r²SCAN gives a Cr-for-Co substitution (CrCo) in Co3Si (P63/mmc) (1 in 18) (remark: doubtful: the cells may be in different spin or electronic states, so their differences needn't come from the stated change) a substitutional energy of -1.4 eV.